## CsCr(SeO$_4$)$_2$ [P$\bar{3}$]
r²SCAN results
magnetic moment: 0.00 μB/atom

## Eu$_8$Cl$_{15}$F [Pm]
r2SCAN+rVV10 results
magnetic moment: 2.33 μB/atom